{"formula": "clean Si(001)-2x1 with its in-plane lattice constant changed by −1.5%", "case": "reaction Sn (adatom) + Si (top layer) → Sn (top layer) + Si (adatom) (incorporation of an adatom), lateral cell area of 2.29 nm²", "xc": "HSE06-D3(BJ)//r²SCAN+rVV10", "remark": "not checked against measurements", "incorporation energy ΔE (exothermic negative) [eV]": 0.25}
{"formula": "W", "sg": "Im-3m", "case": "Si on W's site", "xc": "RPBE", "remark": "the same calculation in PBEsol missed its lab check", "principal value of the isotropic elastic dipole tensor, P (positive = expansive) [eV]": -5.8}
{"formula": "near-interface trivalent silicon (two Si back bonds, one O back bond), HfO2 on Si(001)", "case": "0.6 Å into the Si from interface 2, the lower (001) face of Si against HfO2, total charge +1, reaction: Si-H + H in a bond of the channel → bare Si + H2", "xc": "HSE06", "remark": "one path at one site in one model; this method missed its lab check", "initial-state energy relative to the isolated neutral dangling bond, gas-phase H2 and a hole at the Si valence-band maximum [eV]": -0.66, "transition state (TS) energy with the noninteracting neutral dangling bond, H2 gas molecule and Si valence-band-edge hole as the reference [eV]": 0.42, "ΔE of the final state (reference: dangling bond alone at q = 0, free H2, one hole at the Si VBM) [eV]": -0.32}
{"formula": "bixbyite indium oxide", "sg": "Ia-3, cubic", "case": "Fe interstitial defect, defect conc. 1E20/cm3, q = +3, 5 unpaired e⁻, excl. free-carrier scattering", "xc": "HSE06 (partly with r²SCAN force constants) + T-matrix and Boltzmann transport", "remark": "the same calculation in r2SCAN missed its lab check on dopants that give free carriers; the defect's scattering is probably a little low; leaves out scattering by the defect's spin or reorientation", "average rate of phonon scattering by defects at 0.5 THz from bond-stiffness changes alone [ns⁻¹]": 0.49, "average rate of phonon scattering by defects at 1 THz from bond-stiffness changes alone [ns⁻¹]": 16, "average rate of phonon scattering by defects at 1.5 THz from bond-stiffness changes alone [ns⁻¹]": 270, "average rate of phonon scattering by defects at 2 THz from bond-stiffness changes alone [ns⁻¹]": 140, "average rate of phonon scattering by defects at 3 THz from bond-stiffness changes alone [ns⁻¹]": 190, "average rate of phonon scattering by defects at 4 THz from bond-stiffness changes alone [ns⁻¹]": 160}
{"formula": "gas-phase reaction Zn(tBu)2 → ZnH(tBu) + Me2C=CH2", "xc": "PBE0-D3(BJ)", "remark": "not checked against measurements", "enthalpy of reaction at 298 K [kJ/mol]": 79.3, "entropy of reaction, ΔS_rxn (T = 298 K, P = 1 bar) [J/(mol K)]": 166}
{"formula": "homogeneous gas reaction ScCl3 + CH3 → ScCl2 + CH3Cl (abstraction route)", "xc": "r²SCAN-D4//ωB97X-D3(BJ)", "remark": "the same calculation in ωB97M-V missed its lab check on transition metals' reaction enthalpies", "ΔH_rxn at 298 K [kJ/mol]": 175.0}
{"formula": "gaseous Si(OH)(OtBu)", "case": "name: (tert-butoxo)(hydroxo)silicon", "xc": "r²SCAN-D4//ωB97X-D3(BJ)", "remark": "not checked against measurements", "VIE [eV]": 8.73, "first adiabatic ionization energy [eV]": 8.08}
{"formula": "the reaction SiN(CH3)2* → N(CH3)2* + Si* on Si-terminated TaSi2(10-12)", "xc": "optB88-vdW//rev-vdW-DF2", "remark": "not checked against measurements", "energy change of the surface reaction, each species adsorbed on its own [eV]": -0.28}
{"formula": "bare Si(100) p(2×2) surface with tilted dimers", "case": "Ti atom (bonded to 4 N, and to 2 Si of the surface) of intact adsorbed Ti(NMe2)4, at a coverage of 0.85/nm²", "xc": "PBEsol ΔSCF on r²SCAN+rVV10 geometries", "remark": "its lab check passed, but had no case like this; partly dissociated, with a bond stretched by over 18%; its calibration, in a metal, may not carry over; less sure, as electrons probably drifted into a level that the hole pulls down; less sure for a transition metal in a compound", "BE(Ti 2p3/2) relative to E_vac of the surface prior to adsorption (single-line experimental calibration) [eV]": 460.33}
{"formula": "amorphous Si3N4 with 4.3 NH2 and 4.3 NH per nm²", "case": "reaction [C3H6Cl2Si]H* + RuO4 → [C3H6Cl2Si]ORuO2(OH)* at a full inhibitor layer of trichloro(propyl)silane (bound by Si(nPr)Cl3 + H* → SiC3H7Cl2* + HCl; 2.6 per nm²), less one molecule per cell,, 1.16 nm² cell, gas at 10 Pa", "xc": "transition-state theory on optB88-vdW//r²SCAN+rVV10", "remark": "not checked against measurements; from a constrained structure, not a true saddle; its edge-sharing tetrahedra may be unusually reactive; one patch of a glass that a learned potential made; the product can fall back, so it assumes a further step that takes 1 s; the slab has a lower form; with estimated vibrations", "base-10 logarithm of the per-site net rate in s⁻¹ at 150 °C, assuming no competing reactions": -5.4, "base-10 logarithm of the per-site net rate in s⁻¹ at 250 °C, assuming no competing reactions": -5.2, "base-10 logarithm of the per-site net rate in s⁻¹ at 350 °C, assuming no competing reactions": -6.5}
{"formula": "Ruddlesden-Popper Sr3Ti2O7", "case": "(001) film at +2% biaxial strain, space group Fmm2, the ideal Ruddlesden-Popper cell's axes a ≤ b", "xc": "PBEsol on r²SCAN+rVV10 geometries", "remark": "not checked against measurements; functionals give different space groups", "mean Z*_aa(O) [e]": -2.90, "site-averaged b-axis Born effective charge of oxygen [e]": -2.90, "mean cc component of the Born effective charge tensor of O [e]": -2.85}
{"formula": "an O vacancy in amorphous In-Ga oxide (In:Ga = 1:1)", "case": "180-atom sample no. 1", "xc": "r2SCAN", "remark": "a learned potential made the glass; not checked against measurements", "effective long-range hopping barrier with the deepest site as energy zero, charge +2 [eV]": 1.38}
{"formula": "amorphous InZnO_x (In/Zn = 1/1)", "case": "In atom (bonded to 5 O; to 6 O without the defect; 2.31 Å from the defect) at an O vacancy holding one H (charge -1; as H on metal; the missing O was bonded to 3 In and 1 Zn; nearest metals In at 1.7 Å, In at 2.3 Å, In at 2.5 Å, In at 2.5 Å and Zn at 3.5 Å)", "xc": "r2SCAN", "remark": "such values missed their lab check, which had only other elements; a learned potential made the glass; it may ionize in a larger cell; metals trap two of the electrons, and in HSE06 such forms are almost never as stable as charge +1", "¹¹⁵In NQCC (C_Q) [MHz]": 259, "EFG asymmetry parameter η": 0.52}
{"formula": "gas-phase dissociative electron attachment e⁻ + MgMe2 → MgMe + CH3⁻", "xc": "ωB97M-V//ωB97X-D3(BJ)", "remark": "not checked against measurements", "0 K thermochemical limit for the reaction [eV]": 2.76}
{"formula": "wurtzite Al0.67Sc0.33N with La on 16.7% of the cation sites", "case": "(0001) film at -2% biaxial strain, one quasi-random Al24Sc16La8N48 cell, single domain", "xc": "r2SCAN", "remark": "not checked against measurements", "piezoelectric stress coefficient e33 [C/m²]": 1.56, "piezoelectric stress coefficient e31 [C/m²]": -0.79, "piezoelectric stress coefficient e15 [C/m²]": -0.66, "clamped-film piezoelectric coefficient e31,f [C/m²]": -1.61}
{"formula": "La in place of Zr at the 180° domain wall on (100) in polar orthorhombic (Pca21) ZrO2", "case": "with the tetragonal pattern kept and the polar layers in register, charge -1, defect at (0, 0, 0) of the non-polar parent's cell, one defect per 51 Å² of wall", "xc": "HSE06 on r²SCAN+rVV10 geometries", "remark": "not checked against measurements; uncorrected for its images' field, which can attract the wall", "absolute energy difference between the two domains [eV]": 0.006}